First-principles data

When Si: silicon with 2 C and 1 H added, and 2 Si removed, in charge state +1, structure b93ee3 is calculated with PBEsol, the E_rel (start = 0) is -0.26 eV.

When HfO2: monoclinic HfO2 with 1 F and 2 H added, in charge state +1, structure d5f4a6 is calculated with PBEsol, the E_rel (start = 0) is -0.80 eV.

When GaN: GaN with 2 Ga and 1 Mg added, in charge state +2, structure a20384 is calculated with PBEsol, the E_rel (start = 0) is 1.00 eV.

We ran DFT (r2SCAN) on TiN: the TiN(001) surface with 2 O, 1 W and 3 H added, structure c9c3b0 and found that its E_rel (start = 0) is -0.29 eV.

When Ge: germanium with 1 B and 1 N added, and 3 Ge removed, in charge state −1, structure 4b4f67 is calculated with DFT (r2SCAN), the E_rel (start = 0) is -0.01 eV.

When InSe: monolayer InSe with 1 Au and 2 O added, and 1 Se removed, structure 43bd14 is calculated with PBEsol, the E_rel (start = 0) is -1.67 eV.

When MoS2: monolayer MoS2 with 1 C added and 2 S removed, structure af882c is calculated with PBEsol, the E_rel (start = 0) is -1.17 eV.